With HSE06 ΔSCF, we obtain for an O atom (bonded to 1 H at 0.97 Å, 2 Ga at 1.87 to 2.27 Å and 1 Zn at 2.17 Å; bonded to the added H; 5.0 Å into the amorphous InGaZnO4 from the interface) at interstitial H (charge +1; 5.0 Å into the amorphous InGaZnO4 from the interface) in a stack of amorphous SiO2 on amorphous InGaZnO4 (model 2) (remark: atoms' shifts narrowly missed their lab check; one small model of the interface; includes a wider rearrangement of the stack) an O 1s CLS vs. the same atom with the defect absent of 1.74 eV.
With HSE06 ΔSCF on r²SCAN geometries, we obtain for an O atom (neighbours Ga at 1.87 Å (which has 4 O), Ga at 1.96 Å (5 O), Ga at 2.02 Å (6 O), In at 2.21 Å (6 O)) in amorphous InGaZnO4 (defect-free, quenched sample 4) (remark: not checked against measurements; a learned potential made the glass) an O 1s BE shift vs. mean O BE of the defect-free film of -0.13 eV.
With HSE06 ΔSCF on r²SCAN geometries, we obtain for the vacancy-As pair (VGe–AsGe) in rutile GeO2 (charge -3, atom: O with 1 As at 1.71 Å and 1 Ge at 1.81 Å, 1.7 Å from the defect) (remark: such values missed their lab check) an O 1s core-level shift relative to the perfect crystal of -1.82 eV.
With PBEsol ΔSCF on HSE06 geometries, we obtain for an O atom (bonded to 1 Si at 1.62 Å and 2 Hf at 2.12 to 2.23 Å; at the interface) in a stack of monoclinic HfO2(001) on amorphous SiO2 (remark: atoms' shifts narrowly missed their lab check; one small model of the interface) an O 1s BE shift vs. the mean BE inside m-HfO2 of 0.58 eV, an initial-state part of the O 1s shift (relative to the mean line inside the monoclinic HfO2) of -0.11 eV and a final-state (screening) part of the O 1s shift (relative to the mean line inside the monoclinic HfO2) of 0.69 eV.